Calculated properties

Task: estimate the OFR2 result for In5AsAlP7 (space group R3m) (-2% biaxial strain in the (0001) plane).
Answer: density of states within about 0.4 eV of the Fermi energy 0.174 states/eV per atom